Simulation summary

Task: estimate the DFT-r2SCAN result for a pair made of boron at the aluminum position and magnesium at the aluminum position in AlN (in its lowest form at each charge) (remark: not checked against measurements).
Answer: relaxation volume for q = +1, EF at the VBM 0.5 Å^3, relaxation volume (charge state +1, electron reservoir at the CBM) 7.3 Å^3, gradient of formation energy against tensile biaxial strain, (001) plane, charge +1, p-type limit (EF at VBM) -28 meV/%, strain sensitivity of the defect formation energy under [100] uniaxial tensile stress, signed minimum over orientations (q = +1, Fermi level at VBM) -39 meV/% and maximum strain derivative of the defect formation energy over orientations, uniaxial tension along [100], charge state +1, Fermi level at the VBM 49 meV/%

Task: estimate the DFT-r2SCAN result for chlorine at the nickel position in Ni5Al3 [Cmmm] (the 2a Ni site, with the a axis shorter than b).
Answer: defect relaxation volume (192-site supercell) 10.6 Å^3, nearest defect atom–Ni distance 2.21 Å, Δr(Cl), displacement of the defect atom from the site centre 0.48 Å and Bader charge of the Cl defect atom -0.88 e